Relaxed structures from a DFT study of W substituting for Cu at the Σ5 (210)[001] symmetric tilt grain boundary in fcc Cu; one W atom per 0.14 nm² of boundary, pulled along its normal at 0 K with the lateral lattice held, 30-site bicrystal 3.6 Å across at its narrowest with boundaries 12 Å apart

They can include metastable forms, forms that only their symmetry keeps from distorting, and reference structures, such as a clean host or a free molecule. Many lattices were held, and may come from another functional. Learned potentials proposed many of the starting structures, and made any amorphous part.

A periodic cell (28 Cu and 2 W atoms), relaxed in r2SCAN with the lattice held, which leaves a compressive stress of 3.4 GPa along z:
30
Lattice="3.5828 0 0 -1.7914 4.0057 0 0 0 24.735" pbc="T T T"
W 0.89 0.029 0.007
Cu 0.893 2.429 1.158
Cu 2.684 0.855 1.8
Cu -0.898 3.287 2.627
Cu 0.893 1.648 3.46
Cu 2.685 0.035 4.219
Cu -0.897 2.429 5.009
Cu 0.894 0.806 5.796
Cu 0.895 3.202 6.587
Cu 2.686 1.578 7.373
Cu -0.896 3.972 8.163
Cu 0.896 2.36 8.923
Cu 2.687 0.72 9.756
Cu -0.895 3.152 10.582
Cu 0.896 1.578 11.224
W 0.899 3.978 12.375
Cu 0.896 1.578 13.526
Cu -0.895 3.152 14.167
Cu 2.687 0.72 14.994
Cu 0.895 2.359 15.827
Cu -0.896 3.972 16.586
Cu 2.686 1.578 17.376
Cu 0.894 3.201 18.163
Cu 0.894 0.805 18.954
Cu -0.897 2.429 19.74
Cu 2.685 0.035 20.531
Cu 0.893 1.647 21.29
Cu -0.898 3.287 22.123
Cu 2.684 0.855 22.95
Cu 0.893 2.429 23.591

A periodic cell (28 Cu and 2 W atoms), relaxed in r2SCAN with the lattice held, which leaves a tensile stress of 3.5 GPa along z:
30
Lattice="3.5828 0 0 -1.7914 4.0057 0 0 0 25.4771" pbc="T T T"
W -0.905 3.949 0.006
Cu 0.89 2.339 1.175
Cu 2.681 0.765 1.855
Cu -0.9 3.213 2.693
Cu 0.892 1.594 3.551
Cu 0.893 3.998 4.345
Cu -0.897 2.402 5.155
Cu 0.895 0.796 5.964
Cu 0.895 3.203 6.787
Cu 2.687 1.598 7.597
Cu 0.897 0.002 8.407
Cu 0.897 2.405 9.201
Cu 2.689 0.786 10.058
Cu -0.893 3.234 10.898
Cu 0.898 1.66 11.578
W 2.692 0.05 12.746
Cu 0.896 1.66 13.915
Cu -0.894 3.234 14.594
Cu 2.686 0.785 15.433
Cu 0.894 2.405 16.29
Cu 0.894 0.002 17.085
Cu 2.684 1.598 17.894
Cu 0.892 3.204 18.703
Cu 0.891 0.796 19.526
Cu -0.9 2.402 20.335
Cu 0.891 3.999 21.145
Cu 0.89 1.595 21.94
Cu -0.901 3.214 22.797
Cu 2.68 0.765 23.637
Cu 0.89 2.339 24.316

A periodic cell (28 Cu and 2 W atoms), relaxed in r2SCAN with the lattice held, which leaves a tensile stress of 9.3 GPa along z:
30
Lattice="3.5828 0 0 -1.7914 4.0057 0 0 0 26.2191" pbc="T T T"
W -0.901 3.906 0.005
Cu 0.894 2.289 1.191
Cu 2.685 0.712 1.904
Cu -0.897 3.171 2.762
Cu 0.895 1.568 3.642
Cu 0.896 3.978 4.47
Cu -0.895 2.392 5.301
Cu 0.896 0.799 6.135
Cu 0.896 3.216 6.986
Cu 2.687 1.623 7.821
Cu 0.896 0.036 8.651
Cu 0.896 2.448 9.479
Cu 2.687 0.844 10.36
Cu -0.895 3.302 11.217
Cu 0.896 1.725 11.929
W 2.69 0.108 13.115
Cu 0.896 1.725 14.3
Cu -0.896 3.301 15.013
Cu 2.685 0.841 15.871
Cu 0.894 2.446 16.751
Cu 0.893 0.034 17.579
Cu 2.684 1.62 18.41
Cu 0.893 3.213 19.244
Cu 0.893 0.797 20.095
Cu -0.898 2.39 20.93
Cu 0.893 3.976 21.761
Cu 0.893 1.565 22.589
Cu -0.898 3.17 23.469
Cu 2.684 0.711 24.326
Cu 0.893 2.288 25.039

A periodic cell (28 Cu and 2 W atoms), relaxed in r2SCAN with the lattice held, which leaves a tensile stress of 13.9 GPa along z:
30
Lattice="3.5828 0 0 -1.7914 4.0057 0 0 0 26.9612" pbc="T T T"
W -0.899 3.894 0.004
Cu 0.894 2.27 1.206
Cu 2.685 0.689 1.946
Cu -0.896 3.154 2.829
Cu 0.896 1.558 3.731
Cu 0.897 3.972 4.592
Cu -0.894 2.389 5.445
Cu 0.897 0.803 6.307
Cu 0.897 3.224 7.182
Cu 2.689 1.637 8.044
Cu 0.898 0.053 8.898
Cu 0.898 2.466 9.758
Cu 2.69 0.869 10.66
Cu -0.891 3.333 11.543
Cu 0.9 1.748 12.284
W 2.694 0.122 13.485
Cu 0.9 1.746 14.687
Cu -0.891 3.328 15.427
Cu 2.69 0.863 16.311
Cu 0.898 2.459 17.212
Cu 0.898 0.044 18.072
Cu 2.689 1.628 18.925
Cu 0.898 3.214 19.787
Cu 0.897 0.794 20.663
Cu -0.894 2.381 21.524
Cu 0.897 3.965 22.378
Cu 0.896 1.552 23.238
Cu -0.896 3.149 24.14
Cu 2.685 0.685 25.023
Cu 0.894 2.268 25.763

A periodic cell (28 Cu and 2 W atoms), relaxed in r2SCAN with the lattice held, which leaves a tensile stress of 17.4 GPa along z:
30
Lattice="3.5828 0 0 -1.7914 4.0057 0 0 0 27.7032" pbc="T T T"
W -0.896 3.9 0.002
Cu 0.895 2.268 1.218
Cu 2.687 0.679 1.98
Cu -0.894 3.146 2.894
Cu 0.898 1.552 3.817
Cu 0.898 3.965 4.712
Cu -0.892 2.38 5.587
Cu 0.899 0.796 6.479
Cu 0.899 3.216 7.377
Cu 2.69 1.634 8.269
Cu 0.9 0.048 9.144
Cu 0.9 2.461 10.038
Cu 2.693 0.867 10.961
Cu -0.888 3.333 11.875
Cu 0.903 1.744 12.637
W 2.695 0.113 13.853
Cu 0.903 1.745 15.069
Cu -0.888 3.334 15.831
Cu 2.693 0.868 16.744
Cu 0.9 2.462 17.668
Cu 0.901 0.049 18.562
Cu 2.691 1.634 19.437
Cu 0.899 3.217 20.329
Cu 0.899 0.796 21.227
Cu -0.892 2.38 22.119
Cu 0.899 3.965 22.994
Cu 0.899 1.552 23.889
Cu -0.894 3.146 24.812
Cu 2.687 0.679 25.726
Cu 0.895 2.268 26.488

A periodic cell (28 Cu and 2 W atoms), relaxed in r2SCAN with the lattice held, which leaves a tensile stress of 19.9 GPa along z:
30
Lattice="3.5828 0 0 -1.7914 4.0057 0 0 0 28.4453" pbc="T T T"
Cu 0.895 2.296 1.225
Cu 2.686 0.7 2.003
Cu -0.895 3.163 2.95
Cu 0.897 1.564 3.899
Cu 0.897 3.971 4.825
Cu -0.894 2.38 5.725
Cu 0.898 0.794 6.647
Cu 0.898 3.21 7.57
Cu 2.69 1.623 8.49
Cu 0.899 0.032 9.391
Cu 0.899 2.439 10.319
Cu 2.691 0.843 11.268
Cu -0.889 3.307 12.214
Cu 0.902 1.712 12.992
W 2.692 0.074 14.22
Cu 0.902 1.714 15.448
Cu -0.89 3.309 16.226
Cu 2.692 0.847 17.175
Cu 0.899 2.444 18.121
Cu 0.899 0.037 19.047
Cu 2.69 1.628 19.948
Cu 0.898 3.216 20.87
Cu 0.898 0.799 21.791
Cu -0.893 2.387 22.713
Cu 0.897 3.977 23.614
Cu 0.897 1.569 24.54
Cu -0.895 3.165 25.486
Cu 2.686 0.701 26.436
Cu 0.895 2.297 27.213
W -0.897 3.935 28.442

A periodic cell (28 Cu and 2 W atoms), relaxed in r2SCAN with the lattice held, which leaves a tensile stress of 21.5 GPa along z:
30
Lattice="3.5828 0 0 -1.7914 4.0057 0 0 0 29.1874" pbc="T T T"
W -0.893 3.971 -0.002
Cu 0.897 2.329 1.236
Cu 2.689 0.726 2.026
Cu -0.892 3.188 3.011
Cu 0.9 1.584 3.986
Cu 0.9 3.985 4.945
Cu -0.892 2.388 5.869
Cu 0.898 0.796 6.824
Cu 0.899 3.206 7.763
Cu 2.689 1.615 8.719
Cu 0.898 0.017 9.643
Cu 0.897 2.418 10.603
Cu 2.688 0.816 11.577
Cu -0.893 3.277 12.563
Cu 0.898 1.675 13.354
W 2.689 0.032 14.592
Cu 0.899 1.674 15.83
Cu -0.893 3.277 16.62
Cu 2.688 0.815 17.606
Cu 0.897 2.418 18.581
Cu 0.897 0.017 19.541
Cu 2.689 1.615 20.464
Cu 0.898 3.206 21.42
Cu 0.898 0.796 22.359
Cu -0.892 2.388 23.315
Cu 0.899 3.985 24.237
Cu 0.899 1.584 25.198
Cu -0.892 3.187 26.173
Cu 2.689 0.726 27.158
Cu 0.897 2.329 27.948

A periodic cell (28 Cu and 2 W atoms), relaxed in r2SCAN with the lattice held, which leaves a tensile stress of 22.4 GPa along z:
30
Lattice="3.5828 0 0 -1.7914 4.0057 0 0 0 29.9294" pbc="T T T"
Cu 0.895 2.378 1.24
Cu 2.686 0.77 2.036
Cu -0.894 3.226 3.058
Cu 0.899 1.614 4.071
Cu 2.689 0 5.065
Cu -0.894 2.399 6.012
Cu 0.897 0.801 7.004
Cu 0.899 3.204 7.959
Cu 2.689 1.605 8.952
Cu -0.893 4.004 9.9
Cu 0.898 2.39 10.894
Cu 2.69 0.778 11.902
Cu -0.89 3.234 12.92
Cu 0.902 1.625 13.717
W 0.9 3.986 14.962
Cu 0.902 1.624 16.205
Cu -0.89 3.233 17.002
Cu 2.691 0.778 18.023
Cu 0.899 2.39 19.035
Cu -0.892 4.004 20.029
Cu 2.691 1.604 20.975
Cu 0.9 3.203 21.968
Cu 0.9 0.8 22.922
Cu -0.891 2.398 23.916
Cu 0.899 4.004 24.862
Cu 0.9 1.612 25.855
Cu -0.892 3.224 26.865
Cu 2.687 0.768 27.883
Cu 0.895 2.377 28.681
W 0.897 0.016 29.925

A periodic cell (28 Cu and 2 W atoms), relaxed in r2SCAN with the lattice held, which leaves a tensile stress of 22.8 GPa along z:
30
Lattice="3.5828 0 0 -1.7914 4.0057 0 0 0 30.6715" pbc="T T T"
W 0.902 0.081 0.004
Cu 0.9 2.441 1.254
Cu 2.692 0.826 2.055
Cu -0.889 3.275 3.1
Cu 0.902 1.652 4.162
Cu 2.692 0.025 5.186
Cu -0.89 2.414 6.153
Cu 0.9 0.803 7.186
Cu 0.902 3.198 8.16
Cu 2.694 1.588 9.19
Cu -0.889 3.978 10.154
Cu 0.898 2.35 11.177
Cu 2.692 0.728 12.239
Cu -0.886 3.177 13.284
Cu 0.905 1.561 14.086
W 0.901 3.921 15.336
Cu 0.904 1.56 16.584
Cu -0.887 3.177 17.386
Cu 2.694 0.728 18.431
Cu 0.9 2.35 19.495
Cu -0.891 3.978 20.524
Cu 2.691 1.589 21.493
Cu 0.901 3.198 22.523
Cu 0.898 0.802 23.49
Cu -0.893 2.412 24.516
Cu 2.69 0.022 25.487
Cu 0.901 1.652 26.515
Cu -0.889 3.274 27.582
Cu 2.691 0.826 28.623
Cu 0.9 2.442 29.426

A periodic cell (28 Cu and 2 W atoms), relaxed in r2SCAN with the lattice held, which leaves a tensile stress of 22.8 GPa along z:
30
Lattice="3.5828 0 0 -1.7914 4.0057 0 0 0 31.0425" pbc="T T T"
W 0.902 0.109 0.02
Cu 0.9 2.468 1.27
Cu 2.692 0.851 2.07
Cu -0.889 3.296 3.114
Cu 0.898 1.666 4.214
Cu 2.686 0.029 5.262
Cu -0.895 2.413 6.232
Cu 0.895 0.798 7.271
Cu 0.897 3.192 8.243
Cu 2.686 1.578 9.28
Cu -0.896 3.962 10.251
Cu 0.894 2.325 11.309
Cu 2.68 0.696 12.42
Cu -0.902 3.145 13.471
Cu 0.89 1.528 14.268
W 0.888 3.891 15.517
Cu 0.889 1.531 16.767
Cu -0.903 3.149 17.567
Cu 2.678 0.704 18.615
Cu 0.89 2.335 19.729
Cu -0.898 3.974 20.789
Cu 2.685 1.591 21.764
Cu 0.895 3.206 22.801
Cu 0.894 0.812 23.779
Cu -0.895 2.427 24.824
Cu 2.688 0.043 25.8
Cu 0.898 1.68 26.861
Cu -0.889 3.306 27.969
Cu 2.692 0.857 29.015
Cu 0.9 2.473 29.814

A periodic cell (28 Cu and 2 W atoms), relaxed in r2SCAN with the lattice held, which leaves a tensile stress of 22.7 GPa along z:
30
Lattice="3.5828 0 0 -1.7914 4.0057 0 0 0 31.228" pbc="T T T"
W 0.904 0.119 0.016
Cu 0.902 2.481 1.265
Cu 2.693 0.864 2.062
Cu -0.887 3.311 3.113
Cu 0.903 1.679 4.238
Cu 2.694 0.039 5.303
Cu -0.889 2.423 6.278
Cu 0.903 0.81 7.312
Cu 0.904 3.206 8.282
Cu 2.694 1.593 9.312
Cu -0.889 3.974 10.286
Cu 0.898 2.329 11.37
Cu 2.685 0.692 12.527
Cu -0.897 3.136 13.577
Cu 0.896 1.519 14.372
W 0.892 3.879 15.619
Cu 0.893 1.517 16.869
Cu -0.899 3.134 17.663
Cu 2.683 0.688 18.712
Cu 0.894 2.321 19.865
Cu -0.895 3.965 20.946
Cu 2.687 1.583 21.921
Cu 0.897 3.196 22.958
Cu 0.895 0.8 23.934
Cu -0.896 2.415 24.973
Cu 2.689 0.033 25.95
Cu 0.899 1.675 27.021
Cu -0.889 3.308 28.149
Cu 2.693 0.863 29.196
Cu 0.9 2.48 29.994

A periodic cell (28 Cu and 2 W atoms), relaxed in PBEsol with the lattice held, which leaves a compressive stress of 3.4 GPa along z:
30
Lattice="3.5692 0 0 -1.7846 3.9905 0 0 0 24.6412" pbc="T T T"
W 0.886 0.01 -0.002
Cu 0.888 2.406 1.143
Cu 2.672 0.839 1.777
Cu -0.896 3.266 2.604
Cu 0.889 1.634 3.435
Cu 2.673 0.03 4.192
Cu -0.896 2.415 4.98
Cu 0.889 0.799 5.764
Cu 0.889 3.188 6.552
Cu 2.674 1.572 7.336
Cu -0.895 3.957 8.125
Cu 0.89 2.353 8.881
Cu 2.675 0.721 9.712
Cu -0.894 3.148 10.539
Cu 0.89 1.58 11.172
W 0.893 3.977 12.318
Cu 0.891 1.58 13.464
Cu -0.893 3.147 14.098
Cu 2.674 0.721 14.925
Cu 0.89 2.353 15.756
Cu -0.895 3.957 16.512
Cu 2.674 1.571 17.301
Cu 0.889 3.187 18.085
Cu 0.889 0.799 18.873
Cu -0.896 2.415 19.657
Cu 2.673 0.029 20.445
Cu 0.888 1.634 21.202
Cu -0.896 3.265 22.033
Cu 2.672 0.838 22.86
Cu 0.888 2.406 23.494

A periodic cell (28 Cu and 2 W atoms), relaxed in PBEsol with the lattice held, which leaves a tensile stress of 3.6 GPa along z:
30
Lattice="3.5692 0 0 -1.7846 3.9905 0 0 0 25.3805" pbc="T T T"
W -0.908 3.921 -0.002
Cu 0.879 2.322 1.162
Cu 2.663 0.755 1.832
Cu -0.905 3.196 2.673
Cu 0.881 1.585 3.528
Cu 0.88 3.982 4.319
Cu -0.903 2.393 5.127
Cu 0.881 0.795 5.933
Cu 0.881 3.195 6.754
Cu 2.665 1.597 7.56
Cu 0.881 0.009 8.368
Cu 0.882 2.405 9.16
Cu 2.666 0.793 10.014
Cu -0.902 3.235 10.854
Cu 0.882 1.667 11.525
W 2.67 0.068 12.689
Cu 0.883 1.667 13.852
Cu -0.902 3.235 14.524
Cu 2.666 0.793 15.363
Cu 0.883 2.404 16.218
Cu 0.882 0.007 17.009
Cu 2.666 1.596 17.817
Cu 0.882 3.194 18.624
Cu 0.881 0.795 19.444
Cu -0.903 2.393 20.25
Cu 0.881 3.981 21.058
Cu 0.881 1.584 21.849
Cu -0.904 3.196 22.705
Cu 2.664 0.754 23.544
Cu 0.881 2.322 24.215

A periodic cell (28 Cu and 2 W atoms), relaxed in PBEsol with the lattice held, which leaves a tensile stress of 9.6 GPa along z:
30
Lattice="3.5692 0 0 -1.7846 3.9905 0 0 0 26.1197" pbc="T T T"
W -0.908 3.886 0
Cu 0.879 2.28 1.182
Cu 2.663 0.707 1.885
Cu -0.905 3.157 2.744
Cu 0.88 1.558 3.621
Cu 0.88 3.96 4.446
Cu -0.903 2.378 5.275
Cu 0.881 0.79 6.106
Cu 0.881 3.197 6.954
Cu 2.665 1.609 7.786
Cu 0.881 0.027 8.615
Cu 0.881 2.429 9.44
Cu 2.666 0.83 10.317
Cu -0.902 3.28 11.176
Cu 0.882 1.708 11.879
W 2.669 0.102 13.06
Cu 0.882 1.708 14.241
Cu -0.902 3.28 14.945
Cu 2.666 0.83 15.803
Cu 0.881 2.429 16.681
Cu 0.881 0.028 17.505
Cu 2.665 1.609 18.335
Cu 0.881 3.197 19.166
Cu 0.88 0.791 20.014
Cu -0.904 2.379 20.846
Cu 0.88 3.96 21.675
Cu 0.88 1.558 22.5
Cu -0.905 3.157 23.377
Cu 2.663 0.707 24.236
Cu 0.879 2.28 24.939

A periodic cell (28 Cu and 2 W atoms), relaxed in PBEsol with the lattice held, which leaves a tensile stress of 14.4 GPa along z:
30
Lattice="3.5692 0 0 -1.7846 3.9905 0 0 0 26.8589" pbc="T T T"
Cu 0.877 2.258 1.192
Cu 2.661 0.68 1.923
Cu -0.906 3.135 2.806
Cu 0.878 1.543 3.705
Cu 0.879 3.947 4.562
Cu -0.905 2.368 5.414
Cu 0.878 0.786 6.272
Cu 0.879 3.195 7.146
Cu 2.663 1.613 8.004
Cu 0.879 0.034 8.856
Cu 0.879 2.438 9.713
Cu 2.664 0.847 10.612
Cu -0.904 3.301 11.496
Cu 0.881 1.723 12.227
W 2.666 0.11 13.424
Cu 0.88 1.723 14.622
Cu -0.904 3.301 15.352
Cu 2.664 0.847 16.236
Cu 0.879 2.438 17.135
Cu 0.879 0.035 17.992
Cu 2.663 1.614 18.844
Cu 0.879 3.196 19.702
Cu 0.879 0.786 20.576
Cu -0.905 2.368 21.434
Cu 0.879 3.947 22.286
Cu 0.878 1.543 23.143
Cu -0.906 3.135 24.042
Cu 2.661 0.68 24.926
Cu 0.877 2.259 25.656
W -0.909 3.871 26.854

A periodic cell (28 Cu and 2 W atoms), relaxed in PBEsol with the lattice held, which leaves a tensile stress of 18.0 GPa along z:
30
Lattice="3.5692 0 0 -1.7846 3.9905 0 0 0 27.5982" pbc="T T T"
Cu 0.88 2.267 1.201
Cu 2.664 0.682 1.954
Cu -0.903 3.137 2.867
Cu 0.881 1.548 3.789
Cu 0.881 3.95 4.679
Cu -0.903 2.369 5.554
Cu 0.881 0.789 6.441
Cu 0.882 3.198 7.338
Cu 2.666 1.618 8.225
Cu 0.882 0.037 9.101
Cu 0.882 2.438 9.99
Cu 2.667 0.849 10.912
Cu -0.901 3.304 11.825
Cu 0.884 1.719 12.578
W 2.669 0.1 13.789
Cu 0.884 1.719 15.001
Cu -0.901 3.303 15.754
Cu 2.667 0.848 16.667
Cu 0.882 2.438 17.587
Cu 0.882 0.035 18.477
Cu 2.666 1.616 19.352
Cu 0.882 3.197 20.24
Cu 0.882 0.788 21.137
Cu -0.902 2.368 22.024
Cu 0.882 3.949 22.899
Cu 0.882 1.547 23.789
Cu -0.903 3.136 24.71
Cu 2.665 0.681 25.623
Cu 0.88 2.267 26.376
W -0.904 3.886 27.588

A periodic cell (28 Cu and 2 W atoms), relaxed in PBEsol with the lattice held, which leaves a tensile stress of 20.5 GPa along z:
30
Lattice="3.5692 0 0 -1.7846 3.9905 0 0 0 28.3374" pbc="T T T"
Cu 0.881 2.29 1.208
Cu 2.665 0.698 1.977
Cu -0.902 3.151 2.923
Cu 0.882 1.559 3.869
Cu 0.882 3.956 4.791
Cu -0.902 2.37 5.691
Cu 0.882 0.787 6.609
Cu 0.883 3.192 7.528
Cu 2.668 1.609 8.448
Cu 0.883 0.022 9.347
Cu 0.884 2.419 10.27
Cu 2.669 0.826 11.214
Cu -0.899 3.279 12.161
Cu 0.886 1.687 12.93
W 2.671 0.062 14.154
Cu 0.886 1.687 15.377
Cu -0.898 3.278 16.148
Cu 2.669 0.825 17.092
Cu 0.884 2.417 18.037
Cu 0.884 0.019 18.958
Cu 2.667 1.606 19.859
Cu 0.883 3.189 20.777
Cu 0.883 0.784 21.697
Cu -0.901 2.367 22.615
Cu 0.883 3.954 23.515
Cu 0.883 1.557 24.437
Cu -0.902 3.15 25.382
Cu 2.665 0.697 26.328
Cu 0.881 2.289 27.098
W -0.903 3.914 28.322

A periodic cell (28 Cu and 2 W atoms), relaxed in PBEsol with the lattice held, which leaves a tensile stress of 22.2 GPa along z:
30
Lattice="3.5692 0 0 -1.7846 3.9905 0 0 0 29.0767" pbc="T T T"
Cu 0.876 2.326 1.218
Cu 2.661 0.729 2
Cu -0.906 3.178 2.98
Cu 0.881 1.58 3.952
Cu 0.881 3.969 4.905
Cu -0.905 2.376 5.83
Cu 0.879 0.788 6.783
Cu 0.881 3.186 7.722
Cu 2.666 1.596 8.675
Cu 0.881 0.002 9.6
Cu 0.881 2.392 10.555
Cu 2.666 0.794 11.529
Cu -0.901 3.242 12.507
Cu 0.884 1.645 13.29
W 2.668 0.016 14.523
Cu 0.884 1.644 15.756
Cu -0.901 3.242 16.539
Cu 2.666 0.792 17.518
Cu 0.882 2.39 18.488
Cu 0.881 0 19.442
Cu 2.665 1.594 20.367
Cu 0.88 3.183 21.32
Cu 0.88 0.784 22.26
Cu -0.904 2.374 23.211
Cu 0.88 3.968 24.137
Cu 0.88 1.579 25.094
Cu -0.906 3.177 26.068
Cu 2.662 0.728 27.047
Cu 0.877 2.326 27.829
W -0.906 3.954 29.062

A periodic cell (28 Cu and 2 W atoms), relaxed in PBEsol with the lattice held, which leaves a tensile stress of 23.1 GPa along z:
30
Lattice="3.5692 0 0 -1.7846 3.9905 0 0 0 29.8159" pbc="T T T"
Cu 0.875 2.373 1.223
Cu 2.661 0.77 2.016
Cu -0.907 3.213 3.023
Cu 0.878 1.607 4.035
Cu 0.876 3.987 5.022
Cu -0.909 2.385 5.971
Cu 0.875 0.789 6.958
Cu 0.877 3.18 7.914
Cu 2.661 1.583 8.903
Cu -0.908 3.971 9.853
Cu 0.876 2.36 10.84
Cu 2.662 0.753 11.849
Cu -0.905 3.196 12.858
Cu 0.88 1.592 13.651
W 0.879 3.951 14.891
Cu 0.88 1.592 16.13
Cu -0.904 3.196 16.924
Cu 2.662 0.754 17.932
Cu 0.877 2.36 18.942
Cu -0.908 3.971 19.929
Cu 2.663 1.582 20.878
Cu 0.878 3.18 21.868
Cu 0.875 0.788 22.826
Cu -0.908 2.386 23.814
Cu 0.877 3.987 24.765
Cu 0.877 1.606 25.751
Cu -0.908 3.212 26.758
Cu 2.66 0.768 27.766
Cu 0.875 2.372 28.559
W 0.877 0.013 29.8

A periodic cell (28 Cu and 2 W atoms), relaxed in PBEsol with the lattice held, which leaves a tensile stress of 23.5 GPa along z:
30
Lattice="3.5692 0 0 -1.7846 3.9905 0 0 0 30.5551" pbc="T T T"
Cu 0.872 2.432 1.225
Cu 2.657 0.822 2.024
Cu -0.911 3.259 3.054
Cu 0.874 1.642 4.11
Cu 2.658 0.019 5.133
Cu -0.91 2.396 6.11
Cu 0.873 0.788 7.135
Cu 0.876 3.171 8.112
Cu 2.66 1.564 9.135
Cu -0.909 3.942 10.11
Cu 0.875 2.32 11.135
Cu 2.66 0.704 12.193
Cu -0.909 3.141 13.222
Cu 0.877 1.531 14.021
W 0.877 3.891 15.265
Cu 0.878 1.533 16.511
Cu -0.908 3.143 17.31
Cu 2.66 0.708 18.341
Cu 0.875 2.324 19.397
Cu -0.909 3.947 20.417
Cu 2.66 1.567 21.39
Cu 0.876 3.174 22.41
Cu 0.874 0.79 23.383
Cu -0.911 2.4 24.409
Cu 2.658 0.022 25.387
Cu 0.875 1.644 26.409
Cu -0.911 3.26 27.463
Cu 2.657 0.824 28.491
Cu 0.872 2.433 29.292
W 0.873 0.073 30.536

A periodic cell (28 Cu and 2 W atoms), relaxed in PBEsol with the lattice held, which leaves a tensile stress of 23.6 GPa along z:
30
Lattice="3.5692 0 0 -1.7846 3.9905 0 0 0 31.2944" pbc="T T T"
Cu 0.875 2.495 1.224
Cu 2.66 0.881 2.025
Cu -0.909 3.311 3.066
Cu 0.874 1.685 4.189
Cu 2.657 0.045 5.261
Cu -0.911 2.413 6.256
Cu 0.873 0.794 7.314
Cu 0.876 3.168 8.309
Cu 2.661 1.551 9.364
Cu -0.909 3.919 10.357
Cu 0.873 2.282 11.422
Cu 2.66 0.657 12.537
Cu -0.908 3.088 13.578
Cu 0.877 1.474 14.38
W 0.877 3.833 15.625
Cu 0.877 1.474 16.87
Cu -0.908 3.087 17.673
Cu 2.66 0.657 18.713
Cu 0.877 2.283 19.832
Cu -0.905 3.917 20.892
Cu 2.663 1.55 21.888
Cu 0.876 3.17 22.944
Cu 0.875 0.796 23.952
Cu -0.912 2.417 25.017
Cu 2.655 0.051 26.02
Cu 0.875 1.686 27.079
Cu -0.908 3.311 28.186
Cu 2.661 0.881 29.223
Cu 0.875 2.495 30.029
W 0.876 0.136 31.274

A periodic cell (28 Cu and 2 W atoms), relaxed in PBEsol with the lattice held, which leaves a tensile stress of 23.5 GPa along z:
30
Lattice="3.5692 0 0 -1.7846 3.9905 0 0 0 31.664" pbc="T T T"
Cu 0.879 2.523 1.231
Cu 2.665 0.91 2.025
Cu -0.903 3.336 3.057
Cu 0.88 1.699 4.257
Cu 2.661 0.05 5.384
Cu -0.91 2.411 6.384
Cu 0.876 0.792 7.421
Cu 0.879 3.17 8.406
Cu 2.661 1.552 9.443
Cu -0.907 3.915 10.437
Cu 0.878 2.269 11.549
Cu 2.657 0.634 12.712
Cu -0.913 3.06 13.742
Cu 0.873 1.447 14.54
W 0.872 3.807 15.785
Cu 0.873 1.447 17.028
Cu -0.912 3.059 17.822
Cu 2.656 0.633 18.857
Cu 0.87 2.268 20.053
Cu -0.91 3.918 21.19
Cu 2.658 1.556 22.192
Cu 0.871 3.176 23.238
Cu 0.871 0.796 24.222
Cu -0.913 2.414 25.259
Cu 2.656 0.049 26.247
Cu 0.876 1.696 27.372
Cu -0.905 3.332 28.575
Cu 2.663 0.908 29.612
Cu 0.879 2.521 30.407
W 0.88 0.161 31.652

A periodic cell (28 Cu and 2 W atoms), relaxed in PBEsol with the lattice held, which leaves a tensile stress of 23.6 GPa along z:
30
Lattice="3.5692 0 0 -1.7846 3.9905 0 0 0 31.4792" pbc="T T T"
Cu 0.884 2.511 1.22
Cu 2.669 0.897 2.021
Cu -0.899 3.324 3.06
Cu 0.884 1.694 4.204
Cu 2.668 0.052 5.298
Cu -0.901 2.417 6.3
Cu 0.883 0.796 7.356
Cu 0.885 3.17 8.35
Cu 2.67 1.55 9.416
Cu -0.901 3.914 10.421
Cu 0.883 2.274 11.5
Cu 2.666 0.647 12.623
Cu -0.903 3.077 13.663
Cu 0.883 1.464 14.464
W 0.882 3.822 15.712
Cu 0.883 1.463 16.955
Cu -0.903 3.077 17.756
Cu 2.667 0.649 18.801
Cu 0.883 2.28 19.948
Cu -0.901 3.919 21.026
Cu 2.67 1.552 22.024
Cu 0.884 3.173 23.079
Cu 0.879 0.798 24.075
Cu -0.904 2.419 25.136
Cu 2.667 0.055 26.144
Cu 0.886 1.697 27.234
Cu -0.899 3.327 28.372
Cu 2.669 0.897 29.409
Cu 0.884 2.512 30.21
W 0.885 0.152 31.455

A periodic cell (28 Cu and 2 W atoms), relaxed in RPBE with the lattice held, which leaves a compressive stress of 1.6 GPa along z:
30
Lattice="3.6801 0 0 -1.84 4.1144 0 0 0 25.4065" pbc="T T T"
W -0.927 4.107 0.003
Cu 0.915 2.469 1.174
Cu 2.755 0.85 1.798
Cu -0.924 3.362 2.669
Cu 0.916 1.674 3.536
Cu 2.756 0.022 4.319
Cu -0.923 2.486 5.132
Cu 0.917 0.822 5.946
Cu 0.917 3.286 6.764
Cu 2.757 1.622 7.577
Cu -0.922 4.086 8.39
Cu 0.918 2.434 9.173
Cu 2.758 0.746 10.04
Cu -0.921 3.256 10.91
Cu 0.918 1.637 11.535
W 0.92 4.112 12.706
Cu 0.918 1.636 13.878
Cu -0.921 3.255 14.502
Cu 2.758 0.744 15.372
Cu 0.918 2.432 16.24
Cu -0.922 4.084 17.022
Cu 2.757 1.62 17.836
Cu 0.917 3.284 18.649
Cu 0.917 0.821 19.467
Cu -0.923 2.484 20.28
Cu 2.756 0.021 21.093
Cu 0.916 1.673 21.876
Cu -0.924 3.361 22.743
Cu 2.755 0.85 23.614
Cu 0.915 2.469 24.238

A periodic cell (28 Cu and 2 W atoms), relaxed in RPBE with the lattice held, which leaves a tensile stress of 3.7 GPa along z:
30
Lattice="3.6801 0 0 -1.84 4.1144 0 0 0 26.1687" pbc="T T T"
W -0.928 4.029 0.002
Cu 0.915 2.384 1.19
Cu 2.754 0.765 1.85
Cu -0.925 3.293 2.735
Cu 0.915 1.626 3.628
Cu 0.916 4.097 4.448
Cu -0.924 2.46 5.282
Cu 0.916 0.815 6.118
Cu 0.916 3.288 6.97
Cu 2.755 1.641 7.807
Cu 0.916 0.006 8.64
Cu 0.916 2.477 9.46
Cu 2.757 0.809 10.354
Cu -0.922 3.338 11.238
Cu 0.917 1.718 11.899
W 2.76 0.074 13.086
Cu 0.917 1.719 14.274
Cu -0.922 3.338 14.934
Cu 2.757 0.81 15.819
Cu 0.916 2.477 16.712
Cu 0.917 0.006 17.533
Cu 2.756 1.642 18.366
Cu 0.916 3.289 19.203
Cu 0.916 0.815 20.054
Cu -0.924 2.461 20.891
Cu 0.916 4.098 21.724
Cu 0.916 1.626 22.544
Cu -0.925 3.294 23.438
Cu 2.754 0.765 24.323
Cu 0.915 2.385 24.983
